Task: estimate the DFT-HSE06 result for an N vacancy near the interface of SiO2 on Si3N4 (model 2) (at a depth of 6.3 Å in amorphous Si₃N₄ from interface 2, 3-fold coordinated by Si) (remark: one site in one model; this method missed its lab check).
Answer: vertical level above valence band of amorphous Si3N4 (charge 0 to -1) 3.88 eV, relaxation energy after the vertical transition (charge 0 to -1) 1.27 eV, vertical level above valence band of amorphous Si3N4 (charge -1 to 0) 1.32 eV, relaxation energy after the vertical transition (charge -1 to 0) 1.29 eV and mass-weighted displacement ΔQ between the charge states (0/-1) 2.1 amu^½ Å

Q: What does DFT-HSE06 give for near-interfacial H_i defect in an a-Al₂O₃/a-Si₃N₄ stack (within amorphous Si₃N₄, 4.0 Å off interface 2, attached to 1 N in charge state q = +1, to 1 N in charge state q = -1) (remark: one site in one model; a metastable level; the H stays a proton, with its electrons on the stack's own atoms; this method missed its lab check; includes rebonding)?
A: The vertical level above valence band of amorphous Si3N4 (charge 0 to -1) is 1.77 eV, the relaxation energy after the vertical transition (charge 0 to -1) is 1.30 eV and the mass-weighted displacement ΔQ between the charge states (0/-1) is 6.1 amu^½ Å.